- FeTi3 [Immm]: r2SCAN meta-GGA min. optical phonon freq. at Γ (imag. as negative) 142.6 cm⁻¹
- PtTa2Ti3 [R-3m]: HISS min. optical phonon freq. at Γ (imag. as negative) 59.30 cm⁻¹